At the DFT (r2SCAN) level, rhombohedral ordered Ba0.25Ca0.75Rh2In [R-3m] shows a heat of formation of -0.4 eV atom⁻¹.